DFT results

We ran RPBE on a single Mo adatom on Cu(111) with Pt in a quarter of its top layer (remark: the same calculation in r2SCAN+rVV10 missed its lab check on metal adatoms; the added element's arrangement is assumed) and found that its E_ads (vs. isolated atom, negative = bound) is -2.211 eV.